Calculated properties

Task: estimate the SevenNet-0 (machine-learned potential) result for monoclinic Ba2SrIn2AsP3 [No. 8].
Answer: formation energy -0.8 eV per atom

Q: What does PET-OMat-S (machine-learned potential) give for monoclinic InGa2NSb2 [No. 8]?
A: The formation energy is 0.0 eV per atom.

Q: What does optB88-vdW give for hexagonal YCu3Al2 [No. 191]?
A: The formation energy is -0.4 eV per atom.

Q: What does PET-OMat-S+D3(BJ) (machine-learned potential) give for CaMgSbI [R-3m]?
A: The formation energy is -1.2 eV per atom.

Q: What does hybrid DFT (HSE06) give for BaZnCu [P-6m2]?
A: The formation energy is -0.1 eV per atom.

Task: estimate the r2SCAN+SOC result for orthorhombic TaW4N5 [No. 38].
Answer: formation energy -0.4 eV per atom

Task: estimate the DFT (r2SCAN) result for NiAs-type scandium monotelluride.
Answer: formation energy -1.4 eV per atom

Task: estimate the SCAN+rVV10 result for RbMgP [P4/nmm].
Answer: formation energy -0.8 eV per atom

Q: What does DFT (LDA) give for LuAl2Ga2N5 [R3m]?
A: The formation energy is -1.3 eV per atom.

Q: What does TPSS give for rhombohedral Pb3MgS2Se2 [No. 166] (remark: doubtful: it includes the strain energy of another functional's geometry)?
A: The formation energy is -0.8 eV per atom.

Q: What does DFT (r2SCAN) give for Ga2Al2P3Sb [P3m1]?
A: The formation energy is -0.5 eV per atom.

Q: What does vdW-DF-cx give for orthorhombic NbVN2 [No. 44] (remark: doubtful: it includes the strain energy of another functional's geometry)?
A: The formation energy is -1.4 eV per atom.

Task: estimate the r2SCAN+D4+SOC result for monoclinic Ga2Sb2Te5Se [No. 8] (remark: doubtful: it includes the strain energy of another functional's geometry).
Answer: formation energy -0.3 eV per atom

Task: estimate the WC result for hexagonal Nb4B2SnSb [No. 187].
Answer: formation energy -0.5 eV per atom

Task: estimate the AM05 result for trigonal Ga5AlAs6 [No. 157] (remark: doubtful: it includes the strain energy of another functional's geometry).
Answer: formation energy -0.3 eV per atom

Q: What does MACE-MPA-0 (machine-learned potential) give for rhombohedral TiW2Nb3C3 [No. 146]?
A: The formation energy is -0.4 eV per atom.